{"formula": "C7H8N2O2", "sg": "P-1, no. 2", "xc": "r2SCAN+rVV10 shifted to the HSE06 gap", "Abbe number": 11}
{"formula": "C17H11NO", "sg": "P-1", "xc": "r2SCAN+rVV10 shifted to the HSE06 gap", "Abbe number": 7.2}
{"formula": "C40H24CuN6O6", "sg": "P-1, no. 2", "xc": "r2SCAN+rVV10 shifted to the HSE06 gap", "Abbe number": 13}
{"formula": "RbKCl6", "sg": "P2/m, no. 10", "xc": "r2SCAN+rVV10 shifted to the HSE06 gap", "Abbe number": 15}
{"formula": "C6H5NO7PbS", "sg": "P-1, no. 2", "xc": "r2SCAN+rVV10 shifted to the HSE06 gap", "Abbe number": 7.1}
{"formula": "C18H11IN2O", "sg": "P-1", "xc": "r2SCAN+rVV10 shifted to the HSE06 gap", "Abbe number": 5.3}
{"formula": "C10H14N3NaO5S", "sg": "P-1", "xc": "r2SCAN+rVV10 shifted to the HSE06 gap", "Abbe number": 10}
{"formula": "C15H9ClO2", "sg": "P-1, no. 2", "xc": "r2SCAN+rVV10 shifted to the HSE06 gap", "Abbe number": 7.9}
{"formula": "C11H17N3O4S", "sg": "P-1, no. 2", "xc": "r2SCAN+rVV10 shifted to the HSE06 gap", "Abbe number": 10}
{"formula": "C17H12ClN3O5", "sg": "P-1, no. 2", "xc": "r2SCAN+rVV10 shifted to the HSE06 gap", "Abbe number": 7.8}
{"formula": "C12H11BrO4", "sg": "P-1", "xc": "r2SCAN+rVV10 shifted to the HSE06 gap", "Abbe number": 5.3}
{"formula": "AgF2", "sg": "Immm, no. 71", "xc": "r2SCAN+rVV10 shifted to the HSE06 gap", "Abbe number": 5.4}